First-principles data

When loss of the CH3C(O)CHC(CH2)O ligand from adsorbed Rh(CH3C(O)CHC(CH2)O)(CO)2, giving Rh(CO)2* + CH3C(O)CHC(CH2)O*, on Rh(211) is calculated with harmonic transition-state theory on rev-vdW-DF2 (remark: this method missed its lab check on barriers; an earlier saddle may be higher), the 200 °C forward rate constant, log10(k/s⁻¹) is 5.3, the 300 °C forward rate constant, log10(k/s⁻¹) is 6.5, the 400 °C forward rate constant, log10(k/s⁻¹) is 7.3 and the log10(k_rev/s⁻¹) at 300 °C, per site at unit coverages is 4.9.
We ran DFT-r2SCAN on a hafnium-on-silicon substitution paired with a carbon-on-silicon substitution in α-quartz silica (charge +1, C1 symmetry, local vibrational mode: the highest of 2, mainly a stretch of O-C) (remark: its lab check passed, but had no case like this) and found that its harmonic vibrational frequency is 1587 1/cm, its harmonic wavenumber ν̃ with the defect's carbon-12 atom replaced by carbon-13 is 1545 1/cm and its ω_harm (¹⁶O→¹⁸O, one O at 1.25 Å from defect C) is 1566 1/cm.
When the reaction O-H* + Ru(tmm)(CO)3 → O-Ru(CO)3(tmm·H)* (Ru(tmm)(CO)3 = tricarbonyl(trimethylenemethane)ruthenium) at a full inhibitor layer of 3-hexyne (bound by hexyne + H* → C6H11*; 3.0 per nm²) on hydroxylated monoclinic ZrO2 (-111) surface with a bridging OH density of 4.5 nm⁻² (1.33 nm² supercell) is calculated with rev-vdW-DF2//r2SCAN+rVV10 (remark: not checked against measurements; a higher saddle may lie on the way), the TS energy relative to separated reactants is 3.22 eV, the energy barrier with respect to the adsorbed state is 3.59 eV and the transition-state destabilization by the inhibitor (positive if raised), inhibited minus uninhibited surface at their respective best sites is 2.83 eV.
When B-doped wurtzite Ga0.75Sc0.25N with B on 8.33% of cation sites (cell and ions relaxed to zero stress, single Ga32Sc12B4N48 SQS cell) is calculated with DFT (LDA) (remark: not checked against measurements), the a-axis length is 3.218 Å and the lattice constant c is 5.084 Å.
We ran r2SCAN ΔSCF on r2SCAN+rVV10 geometries on a C atom (in C5H4; bonded to H and 2 C, and to Ru of the surface; C-C 1.47 to 1.48 Å, C-surface Ru 2.10 Å; one of 2 alike) of the adsorbed product of the step C5H5* → C5H4* + H* (earlier: Cp is adsorbed alone) on bare Ru(0001) (coverage 0.99 per nm²) (remark: not checked against measurements; the product may have lower forms) and found that its core-level C 1s binding-energy shift (relative to C bonded to H and 2 C in gaseous CpH, 1.35 and 1.46 Å from its heavy neighbours, after adding the adsorbate-free surface's work function) is -1.64 eV, its initial-state part of the C 1s shift (relative to C bonded to H and 2 C in gaseous CpH, 1.35 and 1.46 Å from its heavy neighbours, after adding the adsorbate-free surface's work function) is 1.55 eV and its final-state (screening) part of the C 1s shift (relative to C bonded to H and 2 C in gaseous CpH, 1.35 and 1.46 Å from its heavy neighbours, after adding the adsorbate-free surface's work function) is -3.19 eV.
When a Ga atom (bonded to 4 O at 1.83 Å) in amorphous InGaZnO4 with a low mass density of 5.53 g cm⁻³ (melt-quench model no. 8, without defects) is calculated with r2SCAN with semicore states (remark: such values missed their lab check; a learned potential made the glass), the C_Q(⁷¹Ga) is -13.4 MHz.
When ferroelectric Pca21-phase Hf0.75Zr0.25O2 with uncompensated V_O (4.69% of O sites) (zero external stress, single Hf24Zr8O61 SQS cell, concerted ferroelectric switching via tetragonal geometry) is calculated with r2SCAN+rVV10, the volume per cation at the transition state is 33.20 Å³ and the theoretical energy gap (at the transition state) is 1.08 eV.
When the aqueous cleavage of the Si-O bond of Si(CH2Cl)(OH)2-OSiH3 (a cluster model of a low-k film or a silane's monolayer) by OH⁻ (3 further explicit waters, etchant at 1 mol/L, associative path) is calculated with ωB97M-V/C-PCM//B3LYP-D4 (remark: this method missed its lab check), the reactant-complex free energy at 25 °C, referenced to the free reactants is -16.7 kJ/mol, the Gibbs energy of activation for TS1 measured from the separated reactants (Si-O formation and H transfer, 25 °C) is 34.3 kJ/mol, the ΔGIM relative to the sum of the isolated reactants (adduct intermediate, T = 25 °C) is -0.6 kJ/mol, the G(TS2) − G(separated reactants) for the Si–O bond-breaking step at 25 °C is 24.9 kJ/mol and the relative free energy of the product complex (PC) at 25 °C, with the sum of the isolated reactants set to zero is -22.8 kJ/mol.
We ran ωB97X-D3(BJ) on gaseous SeO2Cl2⁻ (doublet, anion of: dichlorodioxoselenium) and found that its zero-point vibrational energy (ZPVE) is 0.216 eV, its lowest vibrational frequency in the harmonic approximation is 73 1/cm and its highest harmonic frequency ω_max is 1001 1/cm.
We ran HSE06 ΔSCF on a Si atom (bonded to 3 O at 1.61 to 1.63 Å and 1 Si at 2.63 Å; 1.5 Å from the defect's centre; 3.4 Å into the amorphous SiO2 from the interface) at an O vacancy (charge 0; 2.7 Å into the amorphous SiO2 from the interface) in a stack of SiO2 with an underlying Si3N4 layer (remark: atoms' shifts narrowly missed their lab check; one small model of the interface; the frozen core made Si's shifts 12% too large in test molecules; includes this model's interface dipole) and found that its EB − ⟨EB⟩ for Si 2p (average taken inside the amorphous Si3N4 without the defect) is 0.78 eV.
When the gas-phase ion-pair formation e⁻ + Ta(NtBu)(NMe2)3 → Ta(NtBu)(NMe2)2⁺ + NMe2⁻ + e⁻ is calculated with ωB97M-V//ωB97X-D3(BJ) (remark: not checked against measurements), the minimum energy thermochemically required for the reaction at 0 K is 9.47 eV.
We ran rev-vdW-DF2 on chd adsorbed on Si-terminated Mo3Si(110) (chd: 1,3-cyclohexadiene) (remark: this method missed its lab check) and found that its adsorption energy (negative values indicate binding) is -1.43 eV and its E_form using CH4 gas and H2 gas as references is 5.12 eV.
We ran r2SCAN+rVV10 on a (-201)-oriented freestanding β-Ga2O3 (C2/m) film 6 cation layers thick (2×1 slab with H2O adsorbed on both sides, 6 per 45 Å² on each, indexed to a 12.2 × 3.0 × 5.8 Å cell) (remark: the same calculation in HSE06 missed its lab check; some molecules are loosely bound and turn easily; sensitive to the arrangement of H; the k-mesh can miss a band edge) and found that its mean bulk-based ionization potential (IP) of the top and bottom surfaces is 7.05 eV.
We ran r2SCAN with HSE06 band edges on a vanadium-on-tantalum substitution in B-tantalum pentoxide (Δμi = 0 for all elements, relative to the elemental phases) (remark: not checked against measurements) and found that its defect formation energy with EF halfway between the VBM and CBM is 2.66 eV and its thermodynamically stable charge state at EF = E_VBM + Eg/2 is 0.00 e.
We ran ωB97M-V//r2SCAN+rVV10 on the reaction O-H* + MoCl5 → O-MoCl4* + HCl on OH-terminated amorphous HfO2 (6.7 OH nm⁻²) (1.19 nm² supercell) (remark: not checked against measurements; one patch of a glass that a learned potential made; other bonds change too) and found that its adsorbed-product state energy with respect to the isolated reactants is -2.41 eV, its reaction energy including product desorption, relative to the separated reactants is -1.87 eV and its energy required to desorb the gaseous product is 0.54 eV.
We ran r2SCAN ΔSCF on HSE06 geometries on an Al atom (bonded to 5 O at 1.74 to 1.98 Å; 2.2 Å from the defect's centre; 2.9 Å into the amorphous Al2O3 from the interface) at an O vacancy (charge +2; 5.1 Å into the amorphous Al2O3 from the interface) in a stack of a-Al2O3/a-InGaZnO4 stack (remark: atoms' shifts narrowly missed their lab check; one small model of the interface; includes a wider rearrangement of the stack; the frozen core made Al's shifts 12% off in test molecules) and found that its Al 2p BE shift vs. the same atom without the defect is 0.98 eV.